DFT results

[r2SCAN] AlAu4Ag2Sr2 (space group I4/mmm): Im ε_inter at ħω = 0.5 eV = 28, Im ε_inter at ħω = 0.75 eV = 40, Im ε_inter at ħω = 1 eV = 34, Im ε_inter at ħω = 1.25 eV = 22, Im ε_inter at ħω = 1.5 eV = 17, Im ε_inter at ħω = 2 eV = 14
[r2SCAN] SnAl4Zn3Sr2 (space group P-4m2): Im ε_inter at ħω = 0.5 eV = 45, Im ε_inter at ħω = 0.75 eV = 30, Im ε_inter at ħω = 1 eV = 20, Im ε_inter at ħω = 1.25 eV = 20, Im ε_inter at ħω = 1.5 eV = 19, Im ε_inter at ħω = 2 eV = 29
[r2SCAN] Ga3RhNi2Zr3 (space group P-62m): Im ε_inter at ħω = 0.5 eV = 48, Im ε_inter at ħω = 0.75 eV = 29, Im ε_inter at ħω = 1 eV = 15, Im ε_inter at ħω = 1.25 eV = 18, Im ε_inter at ħω = 1.5 eV = 23, Im ε_inter at ħω = 2 eV = 23
[r2SCAN] U3Si (space group Pm-3m): Im ε_inter at ħω = 0.5 eV = 136, Im ε_inter at ħω = 0.75 eV = 84, Im ε_inter at ħω = 1 eV = 79, Im ε_inter at ħω = 1.25 eV = 71, Im ε_inter at ħω = 1.5 eV = 51, Im ε_inter at ħω = 2 eV = 32
[r2SCAN] Sn4ZnAu3Ca2 (space group P-4m2): Im ε_inter at ħω = 0.5 eV = 63, Im ε_inter at ħω = 0.75 eV = 33, Im ε_inter at ħω = 1 eV = 20, Im ε_inter at ħω = 1.25 eV = 17, Im ε_inter at ħω = 1.5 eV = 20, Im ε_inter at ħω = 2 eV = 20
[r2SCAN] LaPtCu4 (space group P-6m2): Im ε_inter at ħω = 3 eV = 11, Im ε_inter at ħω = 5 eV = 7.4
[r2SCAN] Rh3HfSc2Si3 (space group Amm2): Im ε_inter at ħω = 0.5 eV = 23, Im ε_inter at ħω = 0.75 eV = 21, Im ε_inter at ħω = 1 eV = 24, Im ε_inter at ħω = 1.25 eV = 23, Im ε_inter at ħω = 1.5 eV = 23, Im ε_inter at ħω = 2 eV = 15
[r2SCAN] CuPd3Ca2Sb4 (space group P-4m2): Im ε_inter at ħω = 0.5 eV = 79, Im ε_inter at ħω = 0.75 eV = 40, Im ε_inter at ħω = 1 eV = 31, Im ε_inter at ħω = 1.25 eV = 19, Im ε_inter at ħω = 1.5 eV = 12, Im ε_inter at ħω = 2 eV = 5.9